Simulation summary

With r2SCAN+rVV10, we obtain for the band of the bend of OH bonded to Hf (mixed with the bend of OH bonded to two Hf; Hf-O stretch of OH bonded to two Hf; the lower in wavenumber of 2 such; one mode per cell) on amorphous HfO2 with 6.7 OH per nm² (1.2 nm² cell) (remark: such values missed their lab check in r2SCAN+rVV10; one small patch, and a learned potential made the glass) a harmonic wavenumber of 538 cm-1.
With rev-vdW-DF2, we obtain for the band of the O-C stretch of CH3 bonded to O (mixed with the bend of OH bonded to Si; the highest in wavenumber of 3 such; one mode per cell) at the reacting site before the step O-H* + O-Hf(OMe)3* → (O)2Hf(OMe)2* + MeOH (earlier: Hf(OMe)4 monomer binds at O-H and loses OMe as MeOH) on OH-terminated amorphous SiO2 (4.1 OH nm⁻²) (in-plane cell area of 1.5 nm²) (remark: such values missed their lab check in r2SCAN+rVV10; one small patch, and a learned potential made the glass) a harmonic wavenumber of 1178 cm-1.
Calculations on the band of the Ge-Si stretch of SiH2 bonded to Cl and Ge (one mode per cell) at the reacting site before the step SiH2Cl* → SiH* + HCl(g) (at two bonded surface atoms (Ge-SiH2Cl and Ge-H)) on (110)-oriented silicon with hydrogen surface termination outside the reaction site (in-plane cell area of 1.3 nm²) with rev-vdW-DF2 (remark: less sure, as it couples to atoms that were held) yield a harmonic wavenumber of 324 cm-1.
Calculations on a substitutional carbon impurity at the aluminum site paired with a substitutional carbon impurity at the aluminum site in alpha-Al2O3 (charge +4, Ci symmetry, local vibrational mode: the 2nd highest of 6, shared by the defect's C and C) with r²SCAN (remark: its lab check passed, but had no case like this) yield a harmonic wavenumber of 1499 cm-1 and a harmonic wavenumber (¹³C in place of ¹²C at both of the defect's C) of 1457 cm-1.
Calculations on the band of the O-H stretch of OH bonded to Ga and W (one mode per cell) at the reacting site after the step O-WF5* + H2O → O-WF4(OH)* + HF (earlier: WF6 binds at O-H and loses F as HF) on OH-terminated amorphous InGaZnO4 (6.9 OH nm⁻²) (in-plane cell area of 1.2 nm²) with rev-vdW-DF2 (remark: such values missed their lab check in r2SCAN+rVV10; one small patch, and a learned potential made the glass; the product may have lower forms) yield a harmonic wavenumber of 3666 cm-1.